Simulation summary

harmonic transition-state theory on r²SCAN+rVV10//rev-vdW-DF2 gives the reaction BHCl* → BCl* + H* on Rh(100) (remark: the same calculation in rev-vdW-DF2 missed its lab check on barriers; the saddle is mainly another motion than the bond's breaking) a log10 of the forward rate coefficient in s⁻¹ at 200 °C of 11.8, a log10 of the forward rate coefficient in s⁻¹ at 300 °C of 12.0, a log10 of the forward rate coefficient in s⁻¹ at 400 °C of 12.2 and a log10 of the reverse rate coefficient in s⁻¹ per surface site at 300 °C, for unit coverages of the reacting species of 2.3.

PBE0-D3(BJ)//ωB97X-D3(BJ) gives the gas-phase ion-pair formation e⁻ + YCl3(PMe3) → YCl3⁻ + PMe3⁺ + e⁻ (remark: not checked against measurements) a minimum energy thermochemically required for the reaction at 0 K of 7.58 eV.

hybrid DFT (HSE06) predicts that a W dopant on a Hf site neighboring an O interstitial in ZrHfO4 [Pc, monoclinic] (polar orthorhombic phase, Hf and Zr in alternate (001) planes, charge -1, spin 1/2, about C1 symmetry, nucleus: W with 7 O at 1.85 to 2.24 Å, part of the defect and with the most spin) (remark: transition-metal guests' couplings missed their lab check; the orbital term is left out, and may be large; the isotropic part lacks core polarization; in a test radical the isotropic part was over 25% off the all-electron value) has a dipolar hyperfine constant T(¹⁸³W) (A∥ = A_iso + 2T) of -34.4 MHz.

r²SCAN molecular dynamics predicts that one impact of a neutral 5 eV O atom on NH2/NH-terminated amorphous Si3N4 after structural rearrangement (θ = 0° from the surface normal, impact parameter b = 1.12 Å (N, depth 4.2 Å) and 0.41 Å (Si, depth 5.2 Å), T_slab = 0 K, depth = 0 at the topmost host atom, negative above) (remark: the total energy wasn't well conserved; one trajectory, not a mean; a learned potential made the glass) has a projectile's kinetic energy 1.2 fs into the simulation of 5.08 eV, a projectile's kinetic energy 9.2 fs into the simulation of 5.13 eV, a projectile's kinetic energy 17.2 fs into the simulation of 5.16 eV, a projectile's kinetic energy 25.2 fs into the simulation of 5.20 eV, a projectile's kinetic energy 33.1 fs into the simulation of 5.23 eV and a projectile's kinetic energy 41 fs into the simulation of 5.38 eV.